DFT results

Within r2SCAN meta-GGA, ZrMo₂N₄ (Pnnm) is found to have a net magnetic moment μ of 0.00 μ_B/atom.
Pt5Al2 (Ibam) was studied in r2SCAN meta-GGA, where its cell volume per atom equals 15.0 Å3/atom.